At the r2SCAN+rVV10 level, F1 Mo2 Nb1 O8 [No. 11] shows a ΔEf of -2.4 eV per atom.
According to r²SCAN, Hf2Te (hafnium telluride) [No. 12] (spin-paired calculation) has a ΔEf of -0.6 eV per atom.
At the r²SCAN level, S1 Se1 W1 [No. 62] shows a ΔEf of -0.8 eV per atom.
At the GGA-PBEsol level, KLa4In2N3 [R-3m] shows a ΔEf of -0.9 eV per atom.
At the r²SCAN level, Fe2O3 [Pbca] shows a ΔEf of -1.7 eV per atom. Experiment gives Fe2O3 (hematite, R-3c) a formation enthalpy of -822.54 kJ/mol (298 K).
At the r²SCAN level, Cu4 O12 Si5 [No. 82] shows a ΔEf of -2.2 eV per atom.
At the GGA-PBEsol level, Pt3BiSb2 [Cmcm] shows a ΔEf of -0.4 eV per atom.
According to GGA-PBEsol, C1 Ge3 Y5 [No. 193] has a ΔEf of -0.8 eV per atom.
At the r2SCANh level, CuCd2InS4 (copper cadmium indium sulfide) [No. 121] shows a ΔEf of -0.8 eV per atom.
At the GGA-PBEsol level, ZnFe2O4 (zinc iron oxide) [No. 227] shows a ΔEf of -1.3 eV per atom. Measurements on it find a formation enthalpy of -1188.1 kJ/mol (franklinite, 298.15 K).
At the r2SCAN+U+rVV10 level, Mo1 O6 P1 Si1 [No. 15] shows a ΔEf of -2.5 eV per atom.
According to r2SCANh, N12 Sb1 Sc4 Y7 [No. 156] has a ΔEf of -1.7 eV per atom.